According to SevenNet-l3i5 (machine-learned potential), barium calcium gallium oxide (Ba₂CaGaO) (space group P4/mmm, no. 123) (remark: doubtful: the cell and its end members may not have kept one structure) has a mixing energy relative to Ca₃GaO and Ba₃GaO in the Pm3̄m structure of 44.41 meV/atom.